Q: What does PBEsol give for monoclinic Y2O3 in C2/m?
A: The ΔE relative to Ia-3 is 30.53 meV per atom.

Task: estimate the r²SCAN+D4 result for corundum-type In2O3 (remark: doubtful: it includes the strain energy of another functional's geometry).
Answer: ΔE relative to Ia-3 18.18 meV per atom